Calculated properties

| Crystal | Space group | Case | Functional | Volume [Å³ per atom] |
|---|---|---|---|---|
| Ga5N3P2 | R3m | - | r²SCAN | 14.7 |
| TiTa7 | P4/mmm | +2% uniaxial strain along [001] | MACE-MPA-0 (machine-learned potential) | 18.1 |
| tetragonal GaAl$_{4}$N$_{2}$As$_{3}$ | I-4m2 | at 6 GPa | HISS | 15.8 |
| CoNiInSb | Pmma | - | GGA-PBEsol | 16.7 |
| TiMoGe2Si2 | F222 | - | LDA | 14.0 |
| orthorhombic LaAuSbBi | Pmm2 | -1% uniaxial strain along [001] | GGA-PBEsol | 26.0 |
| tetragonal Fr$_{2}$AsOF$_{5}$ | I4mm | at 4.5 GPa | HSE | 18.9 |
| In3N2As | I4/mmm | - | r²SCAN | 16.4 |
| cubic LiCoC$_{4}$O$_{4}$ | P-43m | at 6 GPa | HSE | 15.3 |
| trigonal MgZn$_{5}$S$_{3}$Te$_{3}$ | P3m1 | +1.5% uniaxial strain along [11-20] | GGA-PBEsol | 24.2 |
| Fe3Pt2PdNi6 | Pmm2 | at 5 GPa | EAM (force field) | 11.5 |
| tetragonal Ba$_{3}$Co$_{2}$O$_{6}$ | I4/mmm | - | GGA-PBEsol | 14.7 |